Simulation summary

compound & case & method & remark & peak absorption cross section at the oxygen K edge (1st peak out of 2) [Mb] & O K-edge XAS peak cross-section (peak 2 of 2) [Mb] \\
\hline
amorphous InGaZnO4 of low density (5.24 g/cm³) & O atom (of a hydroxyl; neighbours Ga at 2.09 Å (which has 5 O), Ga at 2.10 Å (5 O), Zn at 2.15 Å (4 O); H at 0.968 Å; 0.97 Å from the defect) at interstitial H (charge +1; as a hydroxyl; nearest metals Ga at 2.4 Å, Ga at 2.5 Å, Ga at 2.5 Å, Ga at 2.6 Å and Zn at 2.8 Å), 1 eV broadening, energy scale calibrated to ZnO's measured peak & LAK with a full core hole on r²SCAN geometries & not checked against measurements; a learned potential made the glass & 1.60 & 0.73 \\